Within r2SCAN with the gap of HSE06, with independent particles, Hf3WN6 (Ia-3, cubic) is found to have a k_film(193 nm) of 1.48 and a thin-film refractive index (n) at λ = 193 nm of 2.26. Na6Fe2ClO8F (Fm-3m, cubic) was studied in a learned potential, Reuss's bound at 300 K, on a structure that the potential relaxed and DFT didn't, where its KR (300 K, MLIP) equals 37.5 GPa. the (10-10) Au2Zn3 surface (P-3m1, trigonal) was studied in r2SCAN+rVV10, where its γ_surf equals 1.19 J m-2. Within r2SCAN, Sb5Te4 (P-3m1) is found to have a mean atomic volume of 32.3 Å3/atom. Within r2SCAN, GdLuO3 (Ibca, orthorhombic) (remark: without scattering by spins) is found to have a r2SCAN-BTE κl ∥ a at 300 K of 10.76 W/(m K), a κL along b at 300 K (r2SCAN, phonon BTE) of 10.91 W/(m K), a κph ∥ c (300 K, BTE, r2SCAN) of 10.60 W/(m K), a Tr(κL)/3 of the isotopically pure material at 300 K (BTE, r2SCAN functional) of 10.80 W/(m K) and a largest eigenvalue of κ_lat (r2SCAN, phonon BTE, T = 300 K) of 10.91 W/(m K). Within strained cells' levels (r2SCAN, without spin-orbit coupling), Sb2TeSe2 (R3m, rhombohedral) (temperature: 600, bands: hse06, carriers: electrons, doping: 19) is found to have an electron deformation potential of 4.5 eV. SbNOF6 (P-1, triclinic) was studied in r2SCAN+rVV10, where its formation energy from the elements equals -1.93 eV atom⁻¹. potassium hydride (Cmcm, orthorhombic) was studied in r2SCAN, where its formation energy from the elements equals -0.24 eV atom⁻¹. Measurements on KH (Fm-3m) find a formation enthalpy of -57.72 kJ/mol (298 K). Ba2SrY2Cu2PtO10 (C2/m) was studied in r2SCAN+U, where its shear modulus equals 54 GPa and its Young's modulus equals 140 GPa. arsenic trisulfide (P6_3, hexagonal) was studied in r2SCAN+rVV10, where its crystallographic density Dx equals 3.17 g/cm³, its decomposition energy ΔEd (compound minus competing phases) equals 23 meV atom⁻¹ and its cohesive energy of the solid equals 3.22 eV atom⁻¹. In the lab, As2S3 (phase not stated) shows a density of 3.43 g/cm³ (printed as specific gravity) and a cohesive energy of 3.32 eV per atom (heats of formation). Within the free ion's multiplets, Pr2ZnSn4 (Pnma, orthorhombic) is found to have a theoretical free-ion effective moment per f ion at 300 K of 3.6 μ_B. Within Meep, on r2SCAN+rVV10 with the gap of HSE06, BiZn4Sb7O16 (Pm, monoclinic) is found to have a wire-grid polarizer extinction ratio at 193 nm of 33.3 dB and a transmittance of the wire-grid polariser at a wavelength of 193 nm of 29 %.